Computed values

Within r2SCAN+rVV10, Cs2HgPtBr6 (I4/mmm) is found to have a magnetic moment of 0.00 μ_B/atom.

Gd7FeSc8O16 (R-3m) was studied in r²SCAN (remark: the magnetic order is undecided), where its magnetic moment equals 0.00 μ_B/atom.

monoclinic Ga1 Si31 Ti16 (C2, #5) was studied in GGA-PBEsol, where its magnetic moment equals 0.00 μ_B/atom.

tetragonal strontium gallium tantalate (Sr2GaTaO6) (I4/m, #87) was studied in r2SCAN+rVV10, where its magnetic moment equals 0.00 μ_B/atom.